At the HSE06 level, a Cr dopant on a Si site (Cr<sub>Si</sub>) in silicon carbodiimide nitride (Aea2) shows a distance between Cr and its nearest neighbor N in the +1 charge state of 1.74 Å, a Cr displacement from the ideal lattice site, charge state +1 of 0.02 Å, a distance between Cr and its nearest neighbor N in the 0 charge state of 1.78 Å, a Cr displacement from the ideal lattice site, charge state 0 of 0.10 Å, a distance between Cr and its nearest neighbor N in the -1 charge state of 1.92 Å and a Cr displacement from the ideal lattice site, charge state -1 of 0.25 Å.